DFT results

- an SnS-type monolayer of SnGeSSe (Ge and Se above, Sn and S below), in a form with the cell's two metals shifted opposite ways, on the polar form's lattice: r²SCAN (remark: not checked against measurements) energy referenced to the polar state 167.04 meV per 4-atom cell
- single SnTe sheet adopting the SnS crystal structure, in a form that is relaxed from a start with the two planes slid opposite ways, and the metals close together between the chalcogens, on the polar form's lattice: GGA-PBEsol (remark: not checked against measurements; it has no polar well) energy referenced to the polar state 251.10 meV per 4-atom cell